With HSE06, we obtain for tantalum incorporated on the zirconium sublattice next to a hydrogen interstitial in monoclinic ZrO₂ (space group #14) (charge +1, spin 1/2, about C1 symmetry, nucleus: Zr with 7 O at 2.05 to 2.26 Å, 3.54 Å from the atom with the most spin) (remark: hardly checked against measurements for such a metal; this charge is never the stable one; the isotropic part is numerically unsure by about 3 MHz; the isotropic part lacks core polarization) a zirconium-91 principal hyperfine coupling (smallest in magnitude) of -5.91 MHz, a ⁹¹Zr hyperfine interaction tensor eigenvalue of second-largest magnitude of -7.20 MHz and a largest-magnitude principal value of the ⁹¹Zr hyperfine tensor of -7.75 MHz.